First-principles data

LAK ΔSCF on r2SCAN geometries gives a hydroxyl's O at interstitial H (charge +1) in In-Zn-O in the amorphous phase (In:Zn at. ratio 1:5) (remark: a learned potential made the glass; most sites include a lasting rearrangement of the glass) a 1σ scatter in ΔE_B(O 1s) over 8 sites of 0.43 eV.

r2SCAN+rVV10 predicts that the reaction Hf(NMe2)4 → Hf(NMe2)3* + NMe2* (dissociative adsorption) on bare Ru(0001) (1.01 nm² cell) (remark: crowded by its periodic images) has a zero-point energy correction to the activation energy from the adsorbed state of -0.03 eV and a zero-point vibrational energy (ZPVE) correction to the TS energy, relative to the separated reactants of -0.02 eV.

CCSD(T)//ωB97X-D3(BJ) predicts that the gas-phase dissociative electron attachment e⁻ + AlO(OH) → AlO + OH⁻ (remark: not checked against measurements) has a thermochemical onset at 0 K of 3.08 eV.

PBE0-D3(BJ)//ωB97X-D3(BJ) gives the gas-phase dissociative electron attachment e⁻ + ZnMe(OSiMe3) → ZnMe⁻ + OSiMe3 (remark: not checked against measurements) a thermochemical onset at 0 K of 3.67 eV.

PBEsol (partly with r2SCAN force constants) + T-matrix and Boltzmann transport gives a copper substitutional on aluminum (Cu_Al) in alpha-Al2O3 in R-3c (1×10^20 uncharged defects per cm³, each with 2 unpaired electrons) (remark: the same calculation in r2SCAN missed its lab check; leaves out scattering by the defect's spin or reorientation) an average phonon-defect scattering rate at 2 THz due to force-constant changes only of 0.063 ns⁻¹, an average phonon-defect scattering rate at 3 THz due to force-constant changes only of 0.33 ns⁻¹, an average phonon-defect scattering rate at 4 THz due to force-constant changes only of 1.1 ns⁻¹, an average phonon-defect scattering rate at 6 THz due to force-constant changes only of 8.6 ns⁻¹, an average phonon-defect scattering rate at 8 THz due to force-constant changes only of 19 ns⁻¹ and an average phonon-defect scattering rate at 12 THz due to force-constant changes only of 38 ns⁻¹.

r2SCAN on HSE06 geometries predicts that a platinum substitutional on silicon (Pt_Si) in β-Si3N4 (charge -3, spin 1/2, about C1 symmetry, nucleus: N with 3 Si at 1.70 to 1.82 Å, 3.02 Å from the atom with the most spin) has a C_Q(¹⁴N) of -1.97 MHz and an atomic spin population (Voronoi partitioning) of 0.012 electrons.

r2SCAN (VASP) gives Ge-site Pb at the (111) ISF in Ge in Fd-3m (defect charge of 0) a relaxation volume at a bulk-like site far from the fault plane of 14.8 Å^3.

r2SCAN+rVV10 predicts that a gain peak (mostly the symmetric B-H stretch of BH2 bonded to two Ge) in the infrared difference spectrum (after less before, reacting groups only, field normal to the surface, 20 cm-1 line width) of the step BH3(g) + H* → BH2* + H2(g) (at a surface Ge atom next to Ge) on H-covered Si(001)-2×1 (2.4 nm² cell) (remark: the product may have lower forms) has a harm. freq. of 2500 cm-1.

optB88-vdW//rev-vdW-DF2 predicts that a surface-bound NH3 layer on (010)-oriented ScSi with scandium–silicon termination (unit cell with c < a < b) (slab area 1.16 × 10⁻¹⁴ cm² per cell) (remark: not checked against measurements) has an average binding energy per adsorbate at 0.9 per nm², with negative meaning bound of -1.05 eV and an average binding energy per adsorbate at 3.4 per nm², with negative meaning bound of -1.01 eV.

binary-encounter-Bethe (BEB) theory on Hartree-Fock orbitals with an ωB97M-V threshold predicts that gaseous AsHF (name: fluorohydridoarsenic) (remark: not checked against measurements) has a total electron-impact ionization cross section Q_ion(70 eV) of 4.82 Å², a total electron-impact ionization cross section Q_ion(100 eV) of 4.72 Å², a total electron-impact ionization cross section Q_ion(200 eV) of 3.81 Å², a total electron-impact ionization cross section Q_ion(500 eV) of 2.28 Å² and a total electron-impact ionization cross section Q_ion(1000 eV) of 1.40 Å².

HSE06 + Boltzmann transport with a constant relaxation time gives HfReSi in P-62m (r2SCAN structure) (remark: the same calculation in r2SCAN missed its lab check on Hall coefficients for a constant mean free path; so anisotropic that a polycrystal's value can lie far from the mean) an ordinary low-field Hall coefficient R_H for B ∥ a at 295 K (negative for electrons) of 9.68 ×10⁻¹⁰ m³/C, a low-field ordinary R_H (295 K, H ∥ c) of 14.6 ×10⁻¹⁰ m³/C and a directionally averaged low-field Hall coefficient R_0 at T = 295 K of 11.3 ×10⁻¹⁰ m³/C.

CCSD(T)//ωB97X-D3(BJ) gives H atom loss on electron ionization of gaseous MoH5 leaving a rearranged MoH4⁺ cation and 2 free electrons (remark: not checked against measurements) a thermochemical onset at 0 K of 10.06 eV.

DFT-r2SCAN predicts that an In atom (bonded to 6 O; 2.61 Å from the defect) at an O vacancy holding two H (charge +2; as one H on metal and a hydroxyl; the missing O was bonded to 2 Ga and 1 Zn; nearest metals Ga at 2.0 Å, Zn at 2.1 Å, Ga at 2.5 Å, Ga at 3.1 Å and In at 3.4 Å) in glassy InGaZnO4 (remark: such values missed their lab check, which had only other elements; a learned potential made the glass) has a ¹¹⁵In NMR quadrupolar coupling parameter C_Q of -132 MHz and an electric field gradient asymmetry parameter of 0.87.

scalar-relativistic PBE0 predicts that the isolated neutral P–Ga diatomic system (classical trajectories on the repulsive branch of the lowest potential curve found, at the stated c.m. energy) (remark: not checked against measurements) has a momentum-transport cross section for collisions at 100 eV of 3.10 Å², a momentum-transport cross section for collisions at 300 eV of 1.83 Å², a momentum-transport cross section for collisions at 1000 eV of 0.951 Å² and a momentum-transport cross section for collisions at 3000 eV of 0.445 Å².

ωB97X-D3(BJ) gives gaseous B(SiH3) (name: (silyl)boron) (remark: a structure keeps a stray imaginary mode) a boron–silicon distance of 2.107 Å.

harmonic transition-state theory on RPBE//rev-vdW-DF2 gives the surface reaction CCN_ads → C2_ads + N_ads on IrAl(110), Al/Ir termination a log10 of the forward rate coefficient in s⁻¹ at 200 °C of -13.5, a log10 of the forward rate coefficient in s⁻¹ at 300 °C of -9.1, a log10 of the forward rate coefficient in s⁻¹ at 400 °C of -6.0 and a base-10 logarithm of the per-site reverse rate constant in s⁻¹ at 300 °C and unit coverages of -4.8.

r2SCAN molecular dynamics gives the recoil ejection of F from the surface of α-quartz SiO2(0001) with 9.7 geminal silanols per nm², then modified (added HF: 0.7 per nm²) (single trajectory, F bonded to 1 surface Si atom and 2.44 Å lower than the highest atom, given 10.22 eV of kinetic energy along the outward normal, 1.44 nm² supercell, T = 0 K) a potential energy gain after 57.2 fs of 7.40 eV and a potential energy gain after 70.7 fs of 7.68 eV.

rev-vdW-DF2 predicts that the reaction Mo(CO)4* → Mo(CO)3* + CO* on Mo/N-terminated β-Mo2N(001) (remark: this method puts whole depositions too far uphill; a bond is so stretched that an adsorbate may be little more than its pieces; a ligand is bound by another atom than usual) has a reaction energy E_rxn, non-interacting separate adsorbates of -0.17 eV.

optB88-vdW//r2SCAN+rVV10 gives acetylacetone (enol) adsorbed on bare C54-TiSi2(001) (1.57 nm² cell) (remark: not checked against measurements; the slab has a lower form) an adsorption energy of the intact molecule, negative when bound of -2.38 eV.

ωB97M-V//ωB97X-D3(BJ) gives gaseous GeCl3(O2CH) (name: trichloro(formato)germane) a change in cation energy upon geometry optimization from the neutral structure of -0.84 eV and an energy change on structural relaxation of the anion after vertical electron attachment of -1.58 eV.

r2SCAN + T-matrix and Boltzmann transport predicts that a boron substitutional on beryllium (B_Be) in wurtzite BeO (1E20 defects/cm3 of charge -1, B relaxes away from the ideal site, no phonon scattering by carriers, direction-averaged) (remark: this method missed its lab check on dopants that give free carriers; the defect's scattering is probably a little low) has a phonon thermal conductivity at 300 K with mean free paths limited to 20 nm by boundary scattering of 39.0 W m-1 K-1, a phonon thermal conductivity at 300 K with mean free paths limited to 100 nm by boundary scattering of 73.9 W m-1 K-1 and a phonon thermal conductivity at 300 K with mean free paths limited to 1000 nm by boundary scattering of 107 W m-1 K-1.

DFT-r2SCAN gives an O atom (bonded to 2 Ga; 2.82 Å from the defect) at an O vacancy (charge +2; the missing O was bonded to 3 Ga; nearest metals Ga at 2.4 Å, Ga at 2.5 Å, Ga at 2.6 Å, Ga at 2.8 Å and Zn at 3.0 Å) in Ga-Zn-O in the amorphous phase (Ga:Zn at. ratio 2:1) (remark: not checked against measurements; a learned potential made the glass; includes a lasting rearrangement of the glass; without the cell's charged background, about 0.2 eV higher per unit of positive charge; with the core hole its sign may differ) an initial-state oxygen 1s core-electron binding energy minus its mean value in the film without defects of -0.48 eV and a ΔE_B(O 1s, initial state) with respect to the same site in the defect-free cell of -0.23 eV.

r2SCAN+rVV10 gives Mo_Zr in free-standing monolayer 1T-ZrS2 (remark: such values missed their lab check) a double donor level (+/2+) above E_v of -0.02 eV, a double donor level (+/2+) below E_c of 1.56 eV, a vacuum-referenced (+2/+1) charge transition level of -6.82 eV, a donor level (0/+) above E_v of 0.33 eV, a donor level (0/+) below E_c of 1.20 eV and a vacuum-referenced (+1/0) charge transition level of -6.47 eV.

HSE06 + transition-state theory with a kT/h prefactor gives an O₂Si≡Si• centre near the SiO2/Si(001) interface, model 2 (0.9 Å into the amorphous SiO2 from interface 1, total charge 0, reaction: Si• + H2O → Si-OH + H) (remark: one path at one site in one model; the bonds that change differ from those named; not checked against measurements) a log10(k_rev/s⁻¹) with zero-point energy correction at 125 °C of 4.5 and a log10(k_rev/s⁻¹) with zero-point energy correction at 400 °C of 8.2.